W (space group Im-3m), neutral B interstitial, 32-atom cell | DFT-PBE | DOS near E_F (about ±0.4 eV) 0.495 states/eV per atom
AuPd (space group R-3m) | DFT-PBE | DOS near E_F (about ±0.4 eV) 0.681 states/eV per atom
Pd2LaGe2 (space group I4/mmm), Zr incorporated on the La sublattice, 1 in 5 | rev-vdW-DF2 | DOS near E_F (about ±0.4 eV) 0.528 states/eV per atom
ZrHf2CN2 (space group Imm2), neutral N antisite on the C site, 30-atom cell | DFT-PBE | DOS near E_F (about ±0.4 eV) 0.264 states/eV per atom
Hf2InC MAX phase (space group P63/mmc), Ag substituting for In, 1 in 8 | r2SCAN+rVV10 | DOS near E_F (about ±0.4 eV) 0.321 states/eV per atom
IrCuAl4 (space group I422) | DFT-PBE | DOS near E_F (about ±0.4 eV) 0.413 states/eV per atom
Hf2CSn MAX phase (space group P63/mmc), Pb substituting for Sn, 25% Pb | DFT-r2SCAN | DOS near E_F (about ±0.4 eV) 0.341 states/eV per atom
NbTa4N5 (space group P-6m2) | DFT-PBEsol | DOS near E_F (about ±0.4 eV) 0.070 states/eV per atom
Mn2ZnTe3 (space group P-3m1), neutral Zn-on-Te antisite (next to 6 Mn), 24-atom cell | DFT-PBEsol | DOS near E_F (about ±0.4 eV) 0.552 states/eV per atom | spin polarization near E_F -10.08 % | net spin magnetisation per cell 31.18 μB | largest local spin magnetic moment μ_spin 3.781 μB
ReZrSi (space group P31m), neutral H in an interstitial position, 27-atom cell | DFT-r2SCAN | DOS near E_F (about ±0.4 eV) 0.175 states/eV per atom
TaW2MoN4 (space group P-3m1), Nb substituting for Ta, 1 in 4 | DFT-PBEsol | DOS near E_F (about ±0.4 eV) 0.418 states/eV per atom
TiSi (space group Cmmm), Hf incorporated on the Ti sublattice, 12.5% Hf | DFT-PBEsol | DOS near E_F (about ±0.4 eV) 0.583 states/eV per atom
Al3Ga3N5P (space group P3m1), neutral interstitial N, 36-atom cell | DFT (LDA) | DOS near E_F (about ±0.4 eV) 0.082 states/eV per atom
NbSi5C6 (space group P3m1), B incorporated on the C sublattice (site 3 of 6), 16.7% B | DFT-PBE | DOS near E_F (about ±0.4 eV) 0.076 states/eV per atom
Mo2WNbS8 (space group P3m1) | PBE+D3(BJ) | DOS near E_F (about ±0.4 eV) 0.188 states/eV per atom
TaSTe (space group I-4m2), neutral interstitial Ta, 24-atom cell | DFT-PBE | DOS near E_F (about ±0.4 eV) 0.462 states/eV per atom
ZrTaS4 (space group P2/m) | r2SCAN+rVV10 | DOS near E_F (about ±0.4 eV) 0.335 states/eV per atom
beta-AlNi, Zn incorporated on the Al sublattice, 1 in 16 | DFT-PBE | DOS near E_F (about ±0.4 eV) 0.429 states/eV per atom
Pt2SSe3 (space group Pm), neutral Se vacancy (site 3 of 3), 24-atom cell | PBE+D3(BJ) (remark: doubtful: the average over energy may be far from the value at the Fermi level itself, and can even change the other way) | DOS near E_F (about ±0.4 eV) 0.299 states/eV per atom
Cu2CeSiGe (space group I4mm), Ni incorporated on the Cu sublattice, 25% Ni | DFT-r2SCAN | DOS near E_F (about ±0.4 eV) 1.086 states/eV per atom
NbW2VS8 (space group P3m1), neutral S antisite on the W site (site 2 of 2), 36-atom cell | DFT-PBE | DOS near E_F (about ±0.4 eV) 0.371 states/eV per atom | spin polarization near E_F -10.50 % | net spin magnetisation per cell 2.506 μB | largest local spin magnetic moment μ_spin 0.816 μB
Ge2SbAuTe5 (space group P3m1), I substituting for Te (next to 6 Ge), 1 in 20 | DFT-PBE | DOS near E_F (about ±0.4 eV) 0.477 states/eV per atom
FeCoB2 (space group Pmn21) | DFT-PBE | DOS near E_F (about ±0.4 eV) 0.669 states/eV per atom | spin polarization near E_F -48.09 % | largest local spin magnetic moment μ_spin 1.210 μB
Ga2ZnLi5Na (space group Cm) | r2SCAN+D3(BJ) | DOS near E_F (about ±0.4 eV) 0.343 states/eV per atom
Sn3Pb3Ca2 (space group P-4m2) | DFT-PBE | DOS near E_F (about ±0.4 eV) 0.459 states/eV per atom
Li2Ag3Au3 (space group P-6m2), Ga substituting for Li (site 2 of 2), 25% Ga | PBE+D4 (remark: doubtful: the k-mesh, or the interpolation on it, may be too coarse) | DOS near E_F (about ±0.4 eV) 0.300 states/eV per atom
MoHfCN (space group P3m1), Zr incorporated on the Hf sublattice, 1 in 9 | DFT-r2SCAN | DOS near E_F (about ±0.4 eV) 0.368 states/eV per atom
AlB2-type ZrB2 (space group P6/mmm) | DFT-PBE | DOS near E_F (about ±0.4 eV) 0.092 states/eV per atom
FeCo2Ni (space group P4/mmm), Cu substituting for Fe, 25% Cu | rSCAN | DOS near E_F (about ±0.4 eV) 0.785 states/eV per atom | spin polarization near E_F -66.86 % | net spin magnetisation per cell 24.99 μB | largest local spin magnetic moment μ_spin 2.909 μB
Ti2NbHf2C5 (space group Imm2) | DFT-PBE | DOS near E_F (about ±0.4 eV) 0.221 states/eV per atom
Ta2SiC (space group P4/mmm) | DFT-PBEsol | DOS near E_F (about ±0.4 eV) 0.462 states/eV per atom
Pt3PdSi2 (space group C222) | TPSS | DOS near E_F (about ±0.4 eV) 0.304 states/eV per atom